Computed values

## Mn<sub>4</sub>TaHf<sub>3</sub> (P4/mmm, no. 123), Bi<sub>Ta</sub> defect, 1 in 4
DFT (PBEsol) results
remark: doubtful: two programs disagree under PBEsol
density of states N(E) averaged over approximately E<sub>F</sub> ± 0.4 eV: 1.072 states/eV per atom
net μ<sub>spin</sub> per cell: 8.954 μ_B

## KLi2SbSe4 (I-42m), Bi substituting for Se, 1 in 16
DD-RSH-CAM results
maximum spin magnetic moment on a single atom: 0.285 μ_B

## ordered Mg<sub>0.5</sub>Cd<sub>0.5</sub>S<sub>0.75</sub>Se<sub>0.25</sub> (Cm, no. 8), neutral V<sub>Mg</sub> defect (next to 3 S and 1 Se), 32-atom cell
DFT-LDA results
remark: doubtful: the moment doesn't fit the electron count, so bands are partly filled on this k-mesh
computed maximum gap around the Fermi energy: 1.060 eV
computed energy gap between occupied and unoccupied states: 0.000 eV

## SrCaZnAs2 (Cmc21), (010) surface, 8.2 Å film
r2SCAN meta-GGA results
computed bandgap: 0.75 eV

## hexagonal ZnS, Na<sub>Zn</sub> defect, 1 in 18
DFT (PBEsol) results
substitutional energy: 1.28 eV

## In<sub>2</sub>LaTlCl<sub>6</sub> (R3, no. 146)
HSE06+BSE results
remark: doubtful
binding energy E<sub>b</sub> of the lowest-energy direct exciton: 1.002 eV
lowest bright exciton energy: 3.356 eV
E<sub>onset</sub> (α = 10 μm⁻¹): 3.414 eV
reflectivity at 589 nm: 13.69 %
n at 589 nm: 2.175

## TiLa<sub>2</sub>MgO<sub>6</sub> (C2/m, no. 12)
DSH results
computed maximum gap around the Fermi energy: 6.295 eV
computed energy gap between occupied and unoccupied states: 6.295 eV

## CoLa<sub>2</sub>Ba(11-20) slab (R3m, no. 160), 4.1 Å film
HSEsol results
remark: doubtful: it includes the strain energy of another functional's geometry
surface energy: 0.49 J/m²

## α-Ta(311) slab, 4.5 Å film
PET-MAD-S 1.6 (machine-learned potential) results
surface energy: 2.94 J/m²
experiment: Ta (Im-3m): mean surface energy 2.5 J/m² (at the melting point)

## Bi<sub>2</sub>Ba<sub>5</sub>O<sub>2</sub> (C2/m, no. 12)
DFT (PBEsol) results
mean atomic volume: 33.5 Å3/atom

## Au<sub>2</sub>PdLa<sub>3</sub>Mg<sub>3</sub> (P31m, no. 157)
rMGGAC results
density of states N(E) averaged over approximately E<sub>F</sub> ± 0.4 eV: 0.851 states/eV per atom

## GaCaSrSi (Amm2, no. 38), Na<sub>Ca</sub> defect, 1 in 7
DFT (PBEsol) results
remark: doubtful: it relaxed to a cell whose proportions differ from the given one's by over 8%
density of states N(E) averaged over approximately E<sub>F</sub> ± 0.4 eV: 0.432 states/eV per atom

## CuSrBaO<sub>3</sub> (C2/c, no. 15)
MACE-MPA-0 (machine-learned potential) results
formation energy: -2.12 eV per atom

## ZnAu<sub>2</sub>PtSc<sub>4</sub>(11-20) slab (R-3m, no. 166), 11.7 Å film
DFT (PBEsol) results
density of states N(E) averaged over approximately E<sub>F</sub> ± 0.2 eV: 0.795 states/eV per atom

## TaV3B4 (Cm)
PET-MAD-S 1.6 (machine-learned potential) results
K<sub>0</sub>: 249 GPa

## MgLaNi2Si2 (P-3m1)
r2SCAN meta-GGA results
mean atomic volume: 17.0 Å3/atom